Computed values

With PBEsol, we obtain for tetracobalt nitride in Pm-3m, cubic (+1.6% isotropic strain within the (001) plane) (remark: without LO-TO splitting) a top optical phonon of 710 cm⁻¹.
Calculations on AlGaPoTe4 in I-4, tetragonal with BLYP yield a mean electron mass of 0.24 electron masses.
Calculations on Ca2Au2AsSb in P3m1 with r²SCAN yield a lowest optical phonon at the zone centre (negative if imaginary) of 47.57 cm⁻¹.
Calculations on AuPdTi2 in Fm-3m, cubic with HSE12s yield a density of states within about 0.2 eV of the Fermi level of 1.131 states/eV per atom and a mean Fermi velocity of 3.463 10⁵ m/s.
With PBEsol, we obtain for Ca4HIN2 in R-3m, rhombohedral a volume of 18.7 Å³ per atom.
Calculations on AgMo3 in P2/m, monoclinic with HSE06 yield a density of states within about 0.2 eV of the Fermi level of 0.463 states/eV per atom, a mean Fermi velocity of 5.135 10⁵ m/s, a shear modulus (Hill average) of 74.51 GPa, a Young's modulus (Hill average) of 198.4 GPa, a Poisson's ratio (Hill average) of 0.332 and a longitudinal speed of sound in a polycrystal of 5.351 km/s.
With PBEsol, we obtain for BaMgS2 in Pmmn an elastic Debye temperature of 303.6 K.
Calculations on AgAsCdS4 in I-4, tetragonal with MACE-MPA-0 (machine-learned potential) yield an elastic constant C44 of 15.84 GPa, a Poisson's ratio (Hill average) of 0.257, a longitudinal speed of sound in a polycrystal of 3.241 km/s, a transverse speed of sound in a polycrystal of 1.854 km/s and an elastic Debye temperature of 211.6 K.
Calculations on HgAl2PbCl4 in C2/m with r²SCAN yield a density of states within about 0.2 eV of the Fermi level of 0.186 states/eV per atom.
Calculations on Li4CuNBrCl in Imm2 (-1% biaxial strain in the (010) plane) with r²SCAN (remark: without LO-TO splitting) yield a top optical phonon of 806 cm⁻¹.
Calculations on Rb4Sr4AsPBi2 in I4mm (on the lattice of Cs4Sr4AsPBi2) with r²SCAN yield a calculated band gap of 1.05 eV.
Calculations on ordered Cd0.75Zn0.25S0.75Te0.25 in P3m1, trigonal (-3% isotropic strain within the (0001) plane) with BEEF-vdW yield a lowest optical phonon at the zone centre (negative if imaginary) of 22.61 cm⁻¹.
With GAM, we obtain for CuS2Sc in P-42_1m, tetragonal (remark: doubtful) a mean electronic relative permittivity of 9.724 and a long-wavelength refractive index (mean over directions) of 3.118.
Calculations on ordered RbMg0.5Cd0.5F3 in Fm-3m, cubic with PET-MAD-S 1.6 (machine-learned potential) (remark: without LO-TO splitting) yield a top optical phonon of 490 cm⁻¹.
With HSE06, we obtain for titanium(IV) nitride in C2/m, monoclinic (at the lattice parameters of Hf3N4) a calculated smallest direct gap of 1.793 eV.
Calculations on CsCl-type cobalt monosilicide in Pm-3m, cubic with LDA (VWN) yield a net moment of 0.17 μB per atom.